## SbAs3Te6 in P21/m
HSE results
computed minimum vertical gap between the valence and conduction bands: 0.77 eV
computed band gap with SOC: 0.54 eV

## orthorhombic Rb₂Cu₂SnTe₄ in Ibam, #72
HSE results
computed minimum vertical gap between the valence and conduction bands: 1.21 eV

## brownmillerite-type Ca₂Al₂O₅
HSE results
computed minimum vertical gap between the valence and conduction bands: 5.31 eV

## cubic ThPtSn in F4̄3m, #216
HSE results
computed minimum vertical gap between the valence and conduction bands: 1.24 eV

## tetragonal Rh₂WO₆ in P4₂/mnm, #136
HSE results
computed minimum vertical gap between the valence and conduction bands: 1.37 eV
density: 8.40 g/cm3
energy above the lowest-energy combination of other phases: -5 meV atom⁻¹

## ZrSnO3 in R-3
HSE results
computed minimum vertical gap between the valence and conduction bands: 4.05 eV

## orthorhombic NaAlF₄ in Cmcm, #63
HSE results
computed minimum vertical gap between the valence and conduction bands: 9.19 eV

## tetragonal ScIn₃S₆ in I4₁/amd, #141
r²SCAN results
computed minimum vertical gap between the valence and conduction bands: 1.32 eV

## tetragonal MgCdSi₂P₄ in I4̄, #82
HSE results
computed minimum vertical gap between the valence and conduction bands: 2.11 eV
computed band gap with SOC: 2.10 eV

## orthorhombic SrLu₂S₄ in Pnma, #62
HSE results
computed minimum vertical gap between the valence and conduction bands: 2.67 eV

## monoclinic Ga₂Te₃ in Cc, #9
HSEsol results
computed minimum vertical gap between the valence and conduction bands: 1.48 eV
density: 5.66 g/cm3
energy above the lowest-energy combination of other phases: -2 meV atom⁻¹
experiment: Ga2Te3 (sphalerite, F-43m): density 5.75 g/cm³

## monoclinic Bi₄MgS₇ in Cm, #8
HSE results
computed minimum vertical gap between the valence and conduction bands: 1.79 eV

## trigonal SrMg₂Sb₂ in P3̄m1, #164
HSE results
computed minimum vertical gap between the valence and conduction bands: 2.19 eV
computed band gap with SOC: 1.28 eV
density: 4.16 g/cm3
energy above the lowest-energy combination of other phases: -116 meV atom⁻¹
experiment: density 4.2 g/cm³ (Al2CaSi2 type, X-ray density)

## trigonal LaFeTeO₆ in P3̄1c, #163
HSE results
computed minimum vertical gap between the valence and conduction bands: 3.85 eV
computed band gap with SOC: 3.78 eV

## tetragonal Ag₂AlBS₄ in I4̄, #82
HSE results
computed minimum vertical gap between the valence and conduction bands: 3.42 eV

## tetragonal LiCu₂SbS₄ in I4̄2m, #121
HSE results
computed minimum vertical gap between the valence and conduction bands: 1.51 eV
density: 3.91 g/cm3
energy above the lowest-energy combination of other phases: -1 meV atom⁻¹